Ca2Ir4ZnGe3 in No. 21, Si_Ge (5-fold site), 1 out of 9 | DFT (PBEsol) | density of states N(E) averaged over approximately E_F ± 0.4 eV: 0.372 states/eV per atom
La2AgAl7 in No. 99 | rev-vdW-DF2 | density of states N(E) averaged over approximately E_F ± 0.4 eV: 0.401 states/eV per atom
PuGa2 in Fd-3m | DFT-LDA | density of states N(E) averaged over approximately E_F ± 0.4 eV: 1.786 states/eV per atom | spin polarization near the Fermi level: 74.02 % | largest local spin magnetic moment μ_spin: 5.025 Bohr magnetons
CaRuC in P4/nmm | DFT-LDA | density of states N(E) averaged over approximately E_F ± 0.4 eV: 0.453 states/eV per atom
PdAu2Sn3 in No. 167 | HISS | density of states N(E) averaged over approximately E_F ± 0.4 eV: 0.285 states/eV per atom
Fe3Co4Pt in No. 139, neutral Fe_Co, 32 atoms per supercell | DFT (r2SCAN) | density of states N(E) averaged over approximately E_F ± 0.4 eV: 0.570 states/eV per atom | spin polarization near the Fermi level: -57.43 % | M_tot per cell: 66.45 Bohr magnetons | largest local spin magnetic moment μ_spin: 3.167 Bohr magnetons
gamma-ZrH, Hf_Zr, with 6.25% hafnium | DFT (PBEsol) | density of states N(E) averaged over approximately E_F ± 0.4 eV: 0.548 states/eV per atom
Mg5Ga2 in No. 15, Cd_Ga, 1 out of 8 | DFT (PBEsol) | density of states N(E) averaged over approximately E_F ± 0.4 eV: 0.346 states/eV per atom
LaYZnAl in No. 216, Hf_La, 1 out of 8 | r2SCAN+SOC | density of states N(E) averaged over approximately E_F ± 0.4 eV: 0.657 states/eV per atom
Ti13Ni2 in No. 2 | hybrid DFT (HSE06) | density of states N(E) averaged over approximately E_F ± 0.4 eV: 0.736 states/eV per atom
Sc3HfAl8 in P3m1, neutral Sc vacancy (next to 12 Al, 1 Hf and 3 Sc), 36-atom cell | DFT (r2SCAN) | density of states N(E) averaged over approximately E_F ± 0.4 eV: 0.503 states/eV per atom
Zr4AlN2 in No. 63 | DFT (PBEsol) (remark: doubtful: it relaxed to a cell whose proportions differ from the given one's by over 8%) | density of states N(E) averaged over approximately E_F ± 0.4 eV: 0.411 states/eV per atom
RuCo2Ni2Al5 in No. 38 | SOGGA | density of states N(E) averaged over approximately E_F ± 0.4 eV: 0.480 states/eV per atom | spin polarization near the Fermi level: 1.33 % | largest local spin magnetic moment μ_spin: 0.243 Bohr magnetons
Sc4ZrNi2Bi in No. 69 | HSE12 | density of states N(E) averaged over approximately E_F ± 0.4 eV: 0.480 states/eV per atom
YHfGe in P4/nmm, Zr substituting for Hf, 1 in 8 | optB88-vdW | density of states N(E) averaged over approximately E_F ± 0.4 eV: 0.783 states/eV per atom
Ca8As5P in No. 82 | N12-SX | density of states N(E) averaged over approximately E_F ± 0.4 eV: 0.542 states/eV per atom
ZrSnS3Se in No. 8, Br_S (site 4 of 6), with 8.33% bromine | r2SCAN+D3(BJ) | density of states N(E) averaged over approximately E_F ± 0.4 eV: 0.127 states/eV per atom
MgZr9In2 in No. 123, neutral N_i, 24 atoms per supercell | AM05 | density of states N(E) averaged over approximately E_F ± 0.4 eV: 0.955 states/eV per atom
Ti3Ni4 in No. 148, Na_Ni (14-fold site), 1 out of 16 | DFT (PBEsol) | density of states N(E) averaged over approximately E_F ± 0.4 eV: 0.980 states/eV per atom
VCo3 in Pm-3m, Re substituting for V, 1 in 8 | optPBE-vdW | density of states N(E) averaged over approximately E_F ± 0.4 eV: 0.961 states/eV per atom
Au3Ag in No. 194, neutral V_Au, 24 atoms per supercell | TM | density of states N(E) averaged over approximately E_F ± 0.4 eV: 0.266 states/eV per atom
HfZr2S2Te4 in No. 8 | HSE06+D3(BJ) | density of states N(E) averaged over approximately E_F ± 0.4 eV: 0.144 states/eV per atom
BeCuSeTe in No. 9 | MGGAC | density of states N(E) averaged over approximately E_F ± 0.4 eV: 0.562 states/eV per atom
Mg4Au2Ag3 in P-3m1 | r2SCAN+D3(BJ)-ATM+SOC | density of states N(E) averaged over approximately E_F ± 0.4 eV: 0.262 states/eV per atom